DFT (PBEsol) run on NbSn₅ (Pmma), neutral O interstitial defect, 24-atom simulation cell, Sn-rich chemical potentials finished: formation enthalpy = -1.83 eV